hydroxylated m-HfO2(-111) with terminal and bridging OH coverages of 2.3 and 2.3 nm⁻², N atom (in C6H17HfN3; bonded to 2 C and Hf) of the adsorbed product of the step O-Hf(NMe2)3* + O → O-Hf(NMe2)2(NMeCH2)* + OH (earlier: Hf(NMe2)4 binds at O-H and loses NMe2 as HNMe2), surface concentration Γ = 0.76 nm⁻² by r2SCAN ΔSCF on r2SCAN+rVV10 geometries (remark: its lab check passed, but had no case like this; the product may have lower forms) → core-level N 1s binding energy (from the vacuum level of the adsorbate-free surface, calibrated to one measured line) 402.69 eV